Calculated properties

According to r²SCAN, Y4SnSeS2 [P2/m] has a reflectance at 450 nm of 35 %, a reflectance at 550 nm of 34 %, a reflectance at 633 nm of 35 % and a reflectance at 650 nm of 35 %. According to r²SCAN, Sr3Pt2Ge2 [Immm] has a reflectance at 450 nm of 51 %, a reflectance at 550 nm of 53 %, a reflectance at 633 nm of 51 % and a reflectance at 650 nm of 50 %. According to r²SCAN, Ti2Rh5P [Pbam] has a reflectance at 450 nm of 60 %, a reflectance at 550 nm of 55 %, a reflectance at 633 nm of 54 % and a reflectance at 650 nm of 54 %. According to r²SCAN, La2Rh3PtSi4 [P-4m2] has a reflectance at 450 nm of 41 %, a reflectance at 550 nm of 43 %, a reflectance at 633 nm of 50 % and a reflectance at 650 nm of 51 %. According to r²SCAN, rhombohedral C2 S1 Zr4 [R-3m, #166] has a reflectance at 450 nm of 37 %, a reflectance at 550 nm of 37 %, a reflectance at 633 nm of 46 % and a reflectance at 650 nm of 48 %. According to r²SCAN, orthorhombic N4 O1 Ti5 [Immm, #71] has a reflectance at 450 nm of 55 %, a reflectance at 550 nm of 74 %, a reflectance at 633 nm of 83 % and a reflectance at 650 nm of 84 %. According to r²SCAN, hexagonal yttrium titanium boride YTiB4 [P6/mmm, #191] has a reflectance at 450 nm of 45 %, a reflectance at 550 nm of 45 %, a reflectance at 633 nm of 43 % and a reflectance at 650 nm of 43 %. According to r²SCAN, rhombohedral ScNi4Al3 intermetallic [R-3m, #166] has a reflectance at 450 nm of 42 %, a reflectance at 550 nm of 47 %, a reflectance at 633 nm of 50 % and a reflectance at 650 nm of 51 %. According to r²SCAN, tetragonal VNi3Zn2 intermetallic [P4/mmm, #123] has a reflectance at 450 nm of 55 %, a reflectance at 550 nm of 60 %, a reflectance at 633 nm of 62 % and a reflectance at 650 nm of 61 %. At the r²SCAN level, hexagonal nickel zinc boride Ni3ZnB [P63/mmc, #194] shows a reflectance at 450 nm of 32 %, a reflectance at 550 nm of 53 %, a reflectance at 633 nm of 64 % and a reflectance at 650 nm of 64 %. At the r²SCAN level, YCo2NiB [P4/mmm] shows a reflectance at 450 nm of 45 %, a reflectance at 550 nm of 49 %, a reflectance at 633 nm of 51 % and a reflectance at 650 nm of 54 %. According to r²SCAN, orthorhombic ruthenium iridium oxide RuIr3O8 [Immm, #71] has a reflectance at 450 nm of 16 %, a reflectance at 550 nm of 17 %, a reflectance at 633 nm of 35 % and a reflectance at 650 nm of 38 %. According to r2SCAN+rVV10, Cu2ZrTe3 [C2/m] has a reflectance at 450 nm of 39 %, a reflectance at 550 nm of 40 %, a reflectance at 633 nm of 40 % and a reflectance at 650 nm of 40 %. At the r²SCAN level, orthorhombic TiNi2Pt intermetallic [Cmcm, #63] shows a reflectance at 450 nm of 64 %, a reflectance at 550 nm of 63 %, a reflectance at 633 nm of 65 % and a reflectance at 650 nm of 65 %. At the r²SCAN level, tetragonal Sc3Ni2Ir intermetallic [P4/mmm, #123] shows a reflectance at 450 nm of 34 %, a reflectance at 550 nm of 36 %, a reflectance at 633 nm of 49 % and a reflectance at 650 nm of 52 %. At the r²SCAN level, Y4Rh3Au [P4/mmm] shows a reflectance at 450 nm of 34 %, a reflectance at 550 nm of 44 %, a reflectance at 633 nm of 57 % and a reflectance at 650 nm of 60 %.